Computed values

We ran HSE06 on r2SCAN geometries on an O atom (bonded to 1 In and 2 Ga; 3.51 Å from the defect) at interstitial H (charge -1; as a hydroxyl; nearest metals Ga at 2.3 Å, Ga at 2.4 Å, Ga at 3.0 Å, Ga at 3.0 Å and Ga at 3.1 Å) in amorphous InGaZnO4 of low density (5.53 g/cm³) (remark: such values missed their lab check; a learned potential made the glass; metals trap two of the electrons, and in HSE06 such forms are almost never as stable as charge +1; includes a lasting rearrangement of the glass) and found that its nuclear quadrupole coupling constant C_Q of ¹⁷O is -3.69 MHz.
When an O atom (bonded to 1 In and 2 Ga; 3.26 Å from the defect) at interstitial H (charge +1; as a hydroxyl; nearest metals Ga at 2.5 Å, In at 2.7 Å, Ga at 2.8 Å, Zn at 2.8 Å and In at 2.9 Å) in amorphous oxide with a metal composition of In:Ga:Zn = 2:2:1 is calculated with r²SCAN (remark: such values missed their lab check; a learned potential made the glass), the nuclear quadrupole coupling constant C_Q of ¹⁷O is 4.34 MHz and the η$_Q$ is 0.46.
When an O atom (bonded to 1 In and 3 Ga at 1.92 to 2.52 Å) in amorphous oxide with a metal composition of In:Ga:Zn = 1:4:1 (pristine, quenched model 1) is calculated with LAK on r2SCAN geometries (remark: such values missed their lab check; a learned potential made the glass), the nuclear quadrupole coupling constant C_Q of ¹⁷O is 2.15 MHz.
We ran HSE06 on r2SCAN geometries on an O atom (bonded to 2 In and 1 Ga; 2.99 Å from the defect) at interstitial H (charge +1; as a hydroxyl; nearest metals In at 2.7 Å, Ga at 2.9 Å, In at 2.9 Å, Ga at 3.2 Å and Ga at 3.3 Å) in amorphous oxide with a metal composition of In:Ga:Zn = 1:2:1 (remark: such values missed their lab check; a learned potential made the glass; includes a lasting rearrangement of the glass) and found that its nuclear quadrupole coupling constant C_Q of ¹⁷O is 5.75 MHz.
We ran HSE06 on r2SCAN geometries on an O atom (bonded to 3 In; 2.72 Å from the defect) at an O vacancy (charge +2; the missing O was bonded to 3 In; nearest metals In at 2.2 Å, In at 2.3 Å, In at 2.3 Å, In at 3.6 Å and In at 3.6 Å) in amorphous In-Ga oxide (In:Ga = 3:1) (remark: such values missed their lab check; a learned potential made the glass) and found that its nuclear quadrupole coupling constant C_Q of ¹⁷O is 3.07 MHz.
When an O atom (bonded to 3 Ga; 3.93 Å from the defect) at interstitial H (charge -1; as a hydroxyl; nearest metals Ga at 2.3 Å, Zn at 2.8 Å, Ga at 3.0 Å, Ga at 3.1 Å and Ga at 3.1 Å) in amorphous oxide of Ga and Zn in the atomic ratio 5:1 is calculated with LAK on r2SCAN geometries (remark: such values missed their lab check; a learned potential made the glass; metals trap two of the electrons, and in HSE06 such forms are almost never as stable as charge +1), the nuclear quadrupole coupling constant C_Q of ¹⁷O is 5.04 MHz.
We ran LAK on r2SCAN geometries on an O atom (bonded to 2 In and 2 Ga; 2.69 Å from the defect) at an O vacancy (charge 0; the missing O was bonded to 1 In and 3 Ga; nearest metals Ga at 1.3 Å, In at 2.2 Å, Ga at 2.4 Å, Ga at 3.0 Å and In at 3.5 Å) in amorphous oxide of In and Ga in the atomic ratio 1:5 (remark: such values missed their lab check; a learned potential made the glass) and found that its nuclear quadrupole coupling constant C_Q of ¹⁷O is -3.41 MHz.
We ran r²SCAN on an O atom (of a hydroxyl; neighbours Zn at 2.05 Å (which has 5 O), In at 2.24 Å (6 O), Zn at 2.24 Å (4 O); H at 0.972 Å; 0.97 Å from the defect) at interstitial H (charge -1; as a hydroxyl; nearest metals Zn at 2.5 Å, In at 2.6 Å, Zn at 2.6 Å, Zn at 2.9 Å and Zn at 3.0 Å) in amorphous oxide with a metal composition of In:Ga:Zn = 1:1:2 (remark: such values missed their lab check; a learned potential made the glass; it may ionize in a larger cell; metals trap two of the electrons, and in HSE06 such forms are almost never as stable as charge +1; includes a lasting rearrangement of the glass) and found that its nuclear quadrupole coupling constant C_Q of ¹⁷O is -5.83 MHz and its η$_Q$ is 0.18.
When an O atom (bonded to 3 In and 1 Ga; 2.98 Å from the defect) at an O vacancy (charge 0; the missing O was bonded to 1 In and 2 Ga; nearest metals Ga at 1.5 Å, In at 1.7 Å, Ga at 2.9 Å, In at 3.0 Å and Zn at 3.2 Å) in amorphous oxide with a metal composition of In:Ga:Zn = 4:2:3 is calculated with HSE06 on r2SCAN geometries (remark: such values missed their lab check; a learned potential made the glass), the nuclear quadrupole coupling constant C_Q of ¹⁷O is 1.66 MHz.
When an O atom (bonded to 3 In; 1.68 Å from the defect) at an O vacancy holding two H (charge +2; as one H on metal and a hydroxyl; the missing O was bonded to 2 In, 1 Ga and 1 Zn; nearest metals In at 2.1 Å, Zn at 2.2 Å, In at 2.2 Å, Ga at 2.4 Å and Ga at 3.7 Å) in amorphous oxide with a metal composition of In:Ga:Zn = 10:1:1 is calculated with r²SCAN (remark: such values missed their lab check; a learned potential made the glass), the nuclear quadrupole coupling constant C_Q of ¹⁷O is 5.12 MHz and the η$_Q$ is 0.39.
When an O atom (bonded to 2 In and 1 Ga at 1.85 to 2.19 Å) in amorphous oxide with a metal composition of In:Ga:Zn = 2:1:1 (pristine, quenched model 7) is calculated with LAK on r2SCAN geometries (remark: such values missed their lab check; a learned potential made the glass), the nuclear quadrupole coupling constant C_Q of ¹⁷O is 4.84 MHz.
We ran r²SCAN on an O atom (bonded to 2 In and 1 Zn; to 3 In and 1 Zn without the defect; 3.30 Å from the defect) at an O vacancy (charge +2; the missing O was bonded to 3 In and 1 Zn; nearest metals Zn at 2.1 Å, In at 2.5 Å, In at 2.8 Å, In at 2.9 Å and Zn at 3.2 Å) in amorphous oxide with a metal composition of In:Ga:Zn = 5:1:3 (remark: such values missed their lab check; a learned potential made the glass; includes a lasting rearrangement of the glass) and found that its nuclear quadrupole coupling constant C_Q of ¹⁷O is 4.81 MHz and its η$_Q$ is 0.74.